Calculated properties

DFT-PBE predicts that neutral V_Ir in Lu2IrAgBi2 (space group #160) (24-atom simulation cell) has a density of states within about 0.4 eV of the Fermi level of 0.216 states/eV per atom.
r²SCAN+SOC predicts that Ta2VB6 (space group #166) has a density of states within about 0.4 eV of the Fermi level of 0.384 states/eV per atom.
LAK gives a neutral H interstitial in L12 Ag3In (space group Pm-3m) (32-atom cell) (remark: doubtful: the k-mesh, or the interpolation on it, may be too coarse) a density of states within about 0.4 eV of the Fermi level of 0.263 states/eV per atom.
DFT-PBEsol predicts that Zn_Al (site 2 of 4) in TiTaAl4 (space group #38) (1/24 substitution) has a density of states within about 0.4 eV of the Fermi level of 0.429 states/eV per atom.
DFT (r2SCAN) gives LaGa2 (space group #65) (-2.4% biaxial strain in the (11-20) plane) a density of states within about 0.4 eV of the Fermi level of 0.508 states/eV per atom.
DFT-PBE gives Al_Si (site 3 of 5) in W3Mo2Si10 (space group #12) (10% Al doping) a density of states within about 0.4 eV of the Fermi level of 0.208 states/eV per atom.
DFT-PBEsol gives neutral Si_i in Zr3Cu4Si2 (space group #157) (27-atom simulation cell) a density of states within about 0.4 eV of the Fermi level of 0.403 states/eV per atom.
vdW-DF2 gives Sr substituting for Ba in Ba2LaCu3O6 (space group P4/mmm) (1 in 4) (remark: doubtful) a density of states within about 0.4 eV of the Fermi level of 0.289 states/eV per atom.
DFT-PBE predicts that a neutral C-on-N antisite in Hf2ZrCN2 (space group P-3m1) (24-atom cell) has a density of states within about 0.4 eV of the Fermi level of 0.264 states/eV per atom.
DFT-PBE predicts that Au_Pt (site 1 of 2) in Pt3Fe (space group #123) (1/24 substitution) has a density of states within about 0.4 eV of the Fermi level of 0.952 states/eV per atom, a net spin moment of the cell of 0.000 μB and a largest spin moment on one atom of 3.348 μB.
PBEsol+D3(BJ) gives SnGeSe4 (space group #12) (remark: doubtful) a density of states within about 0.4 eV of the Fermi level of 0.220 states/eV per atom.
DFT-PBE predicts that C11b NbSi2 has a density of states within about 0.4 eV of the Fermi level of 0.335 states/eV per atom.
DFT-PBEsol predicts that spinel LiTi2O4 (space group #227) has a density of states within about 0.4 eV of the Fermi level of 0.336 states/eV per atom.
AM05 gives Ge_Bi in BiRuO3 (space group #161) (1/6 substitution) a density of states within about 0.4 eV of the Fermi level of 0.644 states/eV per atom.
WC predicts that In_Bi (site 2 of 3) in γ-PtBi2 (1/18 substitution) has a density of states within about 0.4 eV of the Fermi level of 0.413 states/eV per atom.
PW91 gives Li2ZnSi3 (space group #8) a density of states within about 0.4 eV of the Fermi level of 0.166 states/eV per atom.
DFT (LDA) gives ReWS3Se (space group #156) (remark: doubtful: the average over energy may be far from the value at the Fermi level itself, and can even change the other way) a density of states within about 0.4 eV of the Fermi level of 0.472 states/eV per atom.
vdW-DF-C09 predicts that Sb substituting for Sn in Na6ZnSn2 (space group C2/m) (12.5% Sb) has a density of states within about 0.4 eV of the Fermi level of 0.170 states/eV per atom.
DFT (r2SCAN) gives Nb2VCN2 (space group #38) a density of states within about 0.4 eV of the Fermi level of 0.487 states/eV per atom.
DFT-PBEsol predicts that neutral O_i in TaNbC (space group #156) (27-atom simulation cell) has a density of states within about 0.4 eV of the Fermi level of 0.406 states/eV per atom.
rev-vdW-DF2 gives Ca2Cu6P5 (space group #69) a density of states within about 0.4 eV of the Fermi level of 0.207 states/eV per atom.
PBE+D3(BJ) predicts that neutral V_S (site 6 of 8) in SnW2MoS8 (space group #156) (36-atom simulation cell) has a density of states within about 0.4 eV of the Fermi level of 0.164 states/eV per atom.
AM05 predicts that Ru substituting for Co in TiNbCo4 (space group F-43m) (1 in 16) has a density of states within about 0.4 eV of the Fermi level of 1.529 states/eV per atom, a spin polarisation near the Fermi level of -9.08 % and a largest spin moment on one atom of 0.440 μB.
rev-vdW-DF2 predicts that Y_La in LaBi2 (space group #64) (1/8 substitution) (remark: doubtful) has a density of states within about 0.4 eV of the Fermi level of 0.462 states/eV per atom.